{"compound": "gaseous BH(NMe3)", "system": "name: hydrido(trimethylamine)boron", "method": "CCSD(T)//ωB97X-D3(BJ)", "remark": "not checked against measurements; a ground state's spin is unsure", "vertical ionization energy [eV]": 6.18, "adiabatic ionization energy [eV]": 5.73}